* Mo3Si2 (#127), without spin polarization: PBE crystal density 7.91 g/cm^3, atomization energy per atom 5.87 eV atom⁻¹, density of states at the Fermi energy 0.65 per eV per atom; vs expt.: Mo3Si2 (tetragonal, I4/mcm): density = 8.08 g/cm³ (theoretical density)
* As3HSi5 (#164): r²SCAN+rVV10 crystal density 3.18 g/cm^3, E_hull (compound itself excluded from the hull) 36 meV/atom, atomization energy per atom 4.00 eV atom⁻¹
* AlNNd2O3 (#107): r2SCAN crystal density 7.27 g/cm^3, E_hull (compound itself excluded from the hull) 23 meV/atom; vs expt.: density = 7.23 g/cm³ (tetragonal, X-ray density from lattice parameters)
* BaSn2Zn (#129): r2SCAN crystal density 5.95 g/cm^3, E_hull (compound itself excluded from the hull) 176 meV/atom, atomization energy per atom 2.88 eV atom⁻¹, density of states at the Fermi energy 0.59 per eV per atom
* K2PtS2 (#71): r2SCAN crystal density 4.64 g/cm^3, E_hull (compound itself excluded from the hull) -117 meV/atom, atomization energy per atom 3.78 eV atom⁻¹
* La2Ru2In (P4/mbm), no spin: r2SCAN crystal density 8.40 g/cm^3, atomization energy per atom 4.88 eV atom⁻¹, density of states at the Fermi energy 0.68 per eV per atom
* FeNi2Se2 (#72): r2SCAN crystal density 7.27 g/cm^3, atomization energy per atom 3.94 eV atom⁻¹, density of states at the Fermi energy 0.426 per eV per atom
* KLaCd2S4 (R-3m): r²SCAN+rVV10 crystal density 4.09 g/cm^3, E_hull (compound itself excluded from the hull) 42 meV/atom, atomization energy per atom 3.97 eV atom⁻¹